Calculated properties

formula & symmetry & case & measured & theory & remark & average electron effective mass [m_0] \\
\hline
Mg₄SnN₄ & No. 215 & - & - & DFT-PBEsol & - & 0.13 \\
ordered Al₀.₇₅Ga₀.₂₅N & No. 156 & [11̄00]–[0001] shear strain: +3% & - & DFT-PBE & - & 0.27 \\
Na2HCl & R-3m & - & - & DFT-PBEsol & - & 0.52 \\
TaNbV2O10 & P4 & - & - & DFT-PBE & doubtful & 0.93 \\
SnSi4C5 & P3m1 & -1% uniaxial strain along [1-100] & - & DFT-PBE & - & 0.37 \\
Sr₂ScTaO₆ & No. 38 & [001]–[100] shear strain: +5.4% & - & vdW-DF & doubtful: the cell may not be fully relaxed & 0.45 \\
orthorhombic GeS & Pnma & +2.4% biaxial strain in the (100) plane, other dimensions held & - & rev-vdW-DF2 & - & 0.30 \\
Sr₂TiSnO₆ & No. 123 & [001]–[100] shear strain: +3.38% & - & TPSS & doubtful & 1.83 \\
SnTeO₄ & No. 65 & - & - & DFT-PBE & - & 0.44 \\
PbHg₄S₅ & No. 44 & biaxial ε∥ = +2%, (100) plane & - & DFT-PBE & - & 0.56 \\
CuInSSe & No. 9 & - & - & PBE+U & - & 0.05 \\
TiO₂(B) & No. 12 & (001) biaxial strain, ε∥ = +3%, ε⊥ = 0 & unstrained TiO2 (anatase, I41/amd): electron mass = 1 m_e (single crystal) & GFN1-xTB (tight binding) & doubtful & 2.88 \\
PbSrSn2O6 & P4mm & - & - & DFT-PBE & - & 0.22 \\
Ga₆Al₂P₇As & No. 156 & (0001) biaxial strain, ε∥ = +2.25%, ε⊥ = 0 & - & WC & - & 0.17 \\
AgScSSe & Cc & - & - & mBJ & - & 1.15 \\
In₂Ga₂AlN₅ & No. 160 & - & - & DFT-PBEsol & - & 0.09 \\